Computed values

Compound, System, Theory, Remark, "Spacing of the (q/q−1) and (q+1/q) charge transition levels, U_eff = ε(q/q−1) − ε(q+1/q), at q = 0 [eV]", "Spacing of the (q/q−1) and (q+1/q) charge transition levels, U_eff = ε(q/q−1) − ε(q+1/q), at q = -1 [eV]"
C interstitial defect in the vicinity of the nitrided SiO2/4H-SiC{0001} polar-face interface, "5.9 Å into the 4H-SiC from interface 1, the Si face, (0001), of 4H-SiC against nitrided SiO2, bonded to 1 C + 2 Si at charge +2, bonded to 1 C + 3 Si at charge -2", r2SCAN meta-GGA, one site in one model; its rebonding leaves an atom further out short of a bond; the same calculation in HSE06 missed its lab check, 0.89, 0.04